Within DFT-PBEsol, PdFr2As in Amm2, orthorhombic is found to have a volume per atom of 36.7 Å³ per atom.
Within DFT-HSE06, Se substituting for Br (site 3 of 5) in Li4CuBr5 in R3m (1 in 15) is found to have a calculated widest gap in the density of states around EF of 3.242 eV and a calculated E_gap (HOMO-LUMO) of 0.000 eV.
A film with its surfaces parallel to the (100) planes of In4ScN5 (thickness ≈ 7 Å, indexed as {310} in the underlying cubic cell) was studied in DFT-HSE06, where its calculated Eg (direct) equals 1.192 eV.
Within DFT-r2SCAN, the MnP-type WP (010) surface in Pnma, orthorhombic (6.5 Å thin film) is found to have an average nearest-neighbour interatomic distance of 2.362 Å, a slab thickness between the outermost nuclei of 5.019 Å and a minimum nearest-neighbour distance of 2.315 Å.
Within HISS, the point defect V_Ag⁰ in AgRuSc4 in P4/mmm, tetragonal (24-atom simulation cell) is found to have an electronic density of states near the Fermi level (within about 0.4 eV) of 0.516 states/eV per atom.
VNb2TaN4 in P-6m2, hexagonal was studied in DFT-HSE06, where its calculated band gap equals 0.00 eV.
Within optB88-vdW, the point defect Ge_Ti in Ti2ZrHfN4 in P4/mmm, tetragonal (1/8 substitution) is found to have an electronic density of states near the Fermi level (within about 0.4 eV) of 0.415 states/eV per atom.
Within DFT-r2SCAN, the point defect La_Zn⁰ in Zn2Ni4La in I4/mmm, tetragonal (28-site supercell, all Δμ = 0 relative to the elemental phases) is found to have a ΔEf of 1.65 eV.
Within r2SCAN+rVV10, PtFe4Mo in F-43m, cubic (remark: doubtful) is found to have an electronic density of states near the Fermi level (within about 0.4 eV) of 0.666 states/eV per atom, a degree of spin polarisation around EF of -24.97 % and a maximum spin magnetic moment on a single atom of 2.578 μ_B.
The point defect Ge_Sb in SnIn2Au2Sb in P-4m2, tetragonal (1/4 substitution) was studied in DFT-r2SCAN, where its substitution energy E_sub equals 0.19 eV.
The (010) surface of Y3RhPd2In2Sn in Amm2 (6.6 Å film) was studied in PET-OMat-S (machine-learned potential), where its surface energy equals 1.20 J/m^2.
the wurtzite CdO (11-20) surface (14.5 Å thin film) was studied in DFT-HSE06, where its CBM depth below vacuum equals 4.94 eV.
BiSnTi4N2 in P-6m2, hexagonal was studied in DFT-PBEsol, where its electronic density of states near the Fermi level (within about 0.2 eV) equals 0.608 states/eV per atom, its polycrystalline shear modulus in the Voigt-Reuss-Hill approximation equals 72.13 GPa, its polycrystalline Young's modulus (Hill) equals 185.6 GPa, its elastic tensor component C11 equals 251.2 GPa, its elastic tensor component C12 equals 124.7 GPa and its elastic tensor component C13 equals 81.39 GPa.
the mixed-valence perovskite AuCsBr3 (100) surface (15.3 Å thin film) was studied in WC, where its ionization potential equals 6.26 eV.
Within DFT-HSE06, the GaMg2 (0001) surface in P63/mmc, hexagonal (21.6 Å thin film) is found to have a work function Φ of 3.77 eV.
The (10-10) surface of Ti4Ir3 in P63/m (12.9 Å film) was studied in HSE12s, where its work function Φ equals 3.73 eV.
The point defect Pt_Rh⁰ in Rh2PtCdO6 in Cmmm, orthorhombic (30-atom simulation cell) was studied in r2SCAN+D3(BJ)-ATM, where its electronic density of states near the Fermi level (within about 0.4 eV) equals 0.540 states/eV per atom.
Within mBEEF, the point defect Hg_Al (5-fold site) in Al2SiO5 in Pnnm, orthorhombic (1/8 substitution) is found to have a calculated widest gap in the density of states around EF of 3.286 eV and a calculated E_gap (HOMO-LUMO) of 0.733 eV. When undoped Al2SiO5 (andalusite, Pnnm) is measured, the band gap is 9.2 eV (300 K, normal-incidence specular reflectance).
Within DFT-HSE06, the Sc6GeS5 (010) surface in C2/m, monoclinic (16.5 Å thin film) (remark: doubtful: it includes the strain energy of another functional's geometry) is found to have a surface energy of 1.02 J/m^2.
Within rSCAN, TiZrB in Cm, monoclinic (remark: doubtful: it includes the strain energy of another functional's geometry) is found to have a ΔEf of -0.48 eV per atom.
The (101) surface of Zr2N in I41/amd (8.1 Å film) was studied in BEEF-vdW (remark: doubtful: it includes the strain energy of another functional's geometry), where its surface energy equals 2.18 J/m^2.
Within PET-OMAD-S+D3(BJ) (machine-learned potential), Re3MnCa2O16 in Cm, monoclinic is found to have a transverse elastic wave velocity in the polycrystal of 1.753 km s⁻¹ and a Debye temperature from elastic constants of 234.8 K.
Within DFT-HSE06, a film with its surfaces parallel to the (11-20) planes of PtY2As2 (about 8 Å thick, orientation given in the ordered crystal's axes, with silver in place of the outermost platinum) is found to have a calculated band gap of 0.00 eV.
Within DFT-PBEsol, AuPdCa2 in Cmmm, orthorhombic is found to have a Debye temperature from elastic constants of 226.3 K.
the Zn4Ca5Sr (110) surface in P4/mmm, tetragonal (7.8 Å thin film) was studied in DFT-r2SCAN, where its electronic density of states near the Fermi level (within about 0.2 eV) equals 0.829 states/eV per atom.
Within DFT-PBEsol, the TlCs2Sb (010) surface in Imm2, orthorhombic (9.4 Å thin film) is found to have a surface energy of 0.23 J/m^2.
Ni3CoFe3 in R3m, rhombohedral was studied in MACE-MPA-0 (machine-learned potential) (remark: without LO-TO splitting), where its maximum zone-center phonon frequency (no LO-TO splitting) equals 260 cm⁻¹.
Within DFT-PBEsol, a neutral Zr vacancy (site 2 of 2) in ScZr3Pd12 in P4/mmm (32-atom cell, from the pure elements) is found to have a ΔEf of 5.17 eV.
Within DFT-r2SCAN, F substituting for O (site 2 of 3) in Y4S3O4 in Amm2 (1 in 12) (remark: doubtful) is found to have a substitution energy E_sub of 0.34 eV.
The point defect Au_Pd (next to 10 Pd and 2 V) in Pd8V in I4/mmm, tetragonal (1/24 substitution) was studied in DFT-PBEsol, where its substitution energy E_sub equals 0.08 eV.
LiCo2Zr2 in Immm, orthorhombic was studied in DFT (LDA), where its calculated band gap equals 0.00 eV.
Within DFT-HSE06, the point defect Pb_Mg in ringwoodite (Mg2SiO4) (1/8 substitution) is found to have a unit-cell edge length a of 8.261 Å, an average distance from the impurity site to the 6 nearest atoms of 2.344 Å and a lattice volume change on a per-atom basis of 7.644 %.